{"compound": "PdHf15O32", "space_group": "C2", "system": "(110) surface", "method": "r2SCAN", "surface formation energy [J m⁻²]": 1.59}
{"compound": "TiTaMo", "space_group": "P3m1", "system": "(01-12) surface", "method": "r2SCAN", "surface formation energy [J m⁻²]": 2.64}